Formula & System & Theory & Remark & Binding energy (positive if bound) relative to interstitial H 6.0 Å into the amorphous InGaZnO4 (Fermi level at the VBM of amorphous InGaZnO4) [eV] & Binding energy (positive if bound) relative to interstitial H 6.0 Å into the amorphous InGaZnO4 (Fermi level at the CBM of amorphous InGaZnO4) [eV] \\
\hline
defect complex of an oxygen vacancy and an added hydrogen atom near the a-SiO2/a-InGaZnO4 heterointerface & 2.2 Å into the amorphous InGaZnO4 from interface 2 & HSE06 & one site in one model; the defect moves or rebonds away from this site; an unsure charge correction; a lower structure may be missing; the passivant doesn't stay bonded at the defect; includes a wider rearrangement of the stack; not checked against measurements & 0.37 & 0.37 \\